Calculated properties

| crystal | symmetry | case | functional | remark | result |
|---|---|---|---|---|---|
| alpha-Al2O3 | R-3c | interstitial Ir, net spin 0 μB at charge +1 and 1 μB at charge 0 | HISS | one charge is never the lowest (negative U) | mass-weighted structural difference ΔQ = (Σ mi ΔR_i²)^½ between charge states +1 and 0 4.87 amu^½ Å; maximum ionic displacement between the +1 and 0 charge states 0.30 Å |
| interstitial H near the interface of amorphous Al2O3 on amorphous InGa3Zn2O8 | - | 1.4 Å into the amorphous InGa3Zn2O8 from interface 2, bonded to 1 O at charge +1, bonded to 2 Ga at charge -1 | HSE06 | one site in one model; one charge is only metastable; the glass itself may hold the carrier; this method missed its lab check; includes rebonding | mass-weighted atomic displacement on charge capture or emission, ΔQ (+1/-1) 15.3 amu^½ Å |
| 4H-silicon carbide | - | silicon–carbon divacancy (Vac(Si)–Vac(C)), on the hexagonal site of Si and the quasi-cubic site of C, magnetic moment 2 μB at charge 0 and 1 μB at charge -1, metastable configuration at charge -1 | HISS | the spin is unsure | mass-weighted structural difference ΔQ = (Σ mi ΔR_i²)^½ between charge states 0 and -1 0.92 amu^½ Å; maximum ionic displacement between the 0 and -1 charge states 0.07 Å |
| beta-Si3N4 | P63/m | interstitial Fe, net spin 2 μB at charge -2 and 1 μB at charge -3 | HISS | the same atoms are lower as another defect; may be a broken-symmetry spin state | mass-weighted structural difference ΔQ = (Σ mi ΔR_i²)^½ between charge states -2 and -3 2.59 amu^½ Å; maximum ionic displacement between the -2 and -3 charge states 0.26 Å |